Calculated properties

Within DFT (PBE), CdHgZnS3 (space group Cm) is found to have a volume per atom of 24.2 Å3/atom.
Hg2In3GaSe8 (space group C2, #5) was studied in PET-OMat-S (machine-learned potential), where its volume per atom equals 29.9 Å3/atom.